Computed values

| compound | symmetry | case | theory | remark | surface energy σ [J m-2] |
|---|---|---|---|---|---|
| alpha-nickel(II) sulfide | No. 194 | (10-10) face, 14.9 Å thick film | WC | doubtful: it includes the strain energy of another functional's geometry | 0.7 |
| ordered NbAs0.5P0.5 | No. 7 | (010) face, 19.1 Å thick film | PET-OMAD-S (machine-learned potential) | - | 2.0 |
| monoclinic GaAlO3 | C2/m | (100) surface, 11.7 Å film | PBE+D3 | doubtful: it includes the strain energy of another functional's geometry | 1.0 |
| hexagonal lutetium oxide | - | (0001) face, 5.8 Å thick film | PET-OMat-S+D3(BJ) (machine-learned potential) | - | 1.1 |
| Ag3Pt | No. 221 | (111) face, 6.9 Å thick film | PBEsol | - | 1.2 |
| Ba2Bi2O2Se3 | C2/m | (010) surface, 6.2 Å film | SevenNet-l3i5 (machine-learned potential) | - | 0.6 |
| HfNZr | No. 31 | (100) face, 8.2 Å thick film | PET-OMat-S (machine-learned potential) | - | 2.1 |
| CHf2N2Zr | No. 44 | (010) face, 6.8 Å thick film | SevenNet-0 (machine-learned potential) | - | 1.4 |
| ordered HfGe0.5Si1.5 | No. 5 | (100) face, 8.8 Å thick film | PET-OMat-S (machine-learned potential) | - | 1.6 |
| Ru2GeSi | P21 | (100) surface, 4.8 Å film | SevenNet-l3i5 (machine-learned potential) | - | 1.5 |
| N3Nb2Ta | No. 189 | (10-10) face, 4.5 Å thick film | PET-OMat-S (machine-learned potential) | - | 2.2 |
| hexagonal lanthanum chloride | - | (0001) face, 8.6 Å thick film | PBEsol | - | 0.4 |